{"formula": "gaseous WBr2", "xc": "ωB97M-V//PBE0-D3(BJ)", "remark": "a ground state's spin is unsure", "ground-state spin multiplicity": 5}
{"formula": "gaseous Fe(OH)(Me-amd)⁻", "case": "rearranged, anion of: (N,N'-dimethylacetamidinato)(hydroxo)iron", "xc": "ωB97M-V//ωB97X-D3(BJ)", "ground-state spin multiplicity": 4}
{"formula": "gaseous Ir(hfac)(C2H4)2⁺", "case": "cation of: bis(ethylene)(hexafluoroacetylacetonato)iridium", "xc": "ωB97M-V//ωB97X-D3(BJ)", "ground-state spin multiplicity": 2}
{"formula": "gaseous Ga(hfac)", "case": "hfac: hexafluoroacetylacetonato", "xc": "ωB97M-V//PBE0-D3(BJ)", "ground-state spin multiplicity": 1}
{"formula": "gaseous Ru(C2H5)F4", "xc": "ωB97M-V//ωB97X-D3(BJ)", "ground-state spin multiplicity": 4}
{"formula": "gaseous MoH2⁻", "case": "anion of: molybdenum dihydride", "xc": "ωB97M-V//ωB97X-D3(BJ)", "ground-state spin multiplicity": 6}
{"formula": "gaseous TiCl(OMe)⁻", "case": "anion of: chloro(methoxo)titanium", "xc": "ωB97M-V//ωB97X-D3(BJ)", "ground-state spin multiplicity": 2}
{"formula": "gaseous OCH3⁺", "case": "rearranged, cation of: methoxy radical", "xc": "ωB97M-V//ωB97X-D3(BJ)", "ground-state spin multiplicity": 1}